{"compound": "hexagonal Si2 Ta1", "space_group": "P6₂22, #180", "method": "r²SCAN + defect scattering theory", "remark": "not checked against measurements", "ρ_0 per at.% excess Si (dilute limit, Ta vacancies) [μΩ cm]": 103}